reaction Ru(cymene)(tmm)* → Ru(cymene)* + tmm* on Ru(0001), cymene: p-cymene, tmm: trimethylenemethane | harmonic transition-state theory on RPBE//rev-vdW-DF2 (remark: the path may rise further; only an estimate, as no saddle converged) | log10 of the reverse reaction rate per site in s⁻¹ at unit coverages and 300 °C -23.7 | log10 of the reactive sticking probability at 300 °C -22.4
surface reaction Al(C₂H₅)₃(ads) + RuCl₄(ads) → Al(C₂H₅)₃Cl(ads) + RuCl₃(ads) on Al-terminated RuAl(100) | harmonic transition-state theory on optB88-vdW//rev-vdW-DF2 (remark: the same calculation in rev-vdW-DF2 missed its lab check on barriers; a pose with a barely broken bond is lower; a bond is so stretched that an adsorbate may be little more than its pieces; close to its periodic image, so may depend on the cell's size; only an estimate, as no saddle converged) | log10 of the reverse reaction rate per site in s⁻¹ at unit coverages and 300 °C 7.1
the reaction H2* → 2 H* on Mo(110) precovered with 10.7 H per nm², 1.12 nm² cell | harmonic transition-state theory on rev-vdW-DF2 (remark: this method missed its lab check on clean surfaces' barriers) | log10 of the reverse reaction rate per site in s⁻¹ at unit coverages and 300 °C 4.2 | log10 of the probability of reaction per impinging gas molecule at 300 °C, provided the layer does not block it -0.4
the reaction SiHI* → SiI* + H* on Si-terminated hexagonal MoSi2(10-11) | harmonic transition-state theory on rev-vdW-DF2 (remark: this method missed its lab check on barriers; no saddle was found on the path) | log10 of the reverse reaction rate per site in s⁻¹ at unit coverages and 300 °C 8.5